Computed values

Formula, Symmetry, Case, Functional, Remark, Result
VCrBa2SO5, I4mm, -, PBEsol+SOC, not the ground state, largest on-site spin moment 2.621 μ_B; largest single-atom μ_orb (magnitude) 0.048 μ_B
NiCuO2, C2/m, +1% biaxial strain in the (001) plane, r2SCAN, doubtful, largest on-site spin moment 1.562 μ_B; strain energy 1.736 meV/atom; direction-averaged in-plane stress σip (positive for tension) 2.890 GPa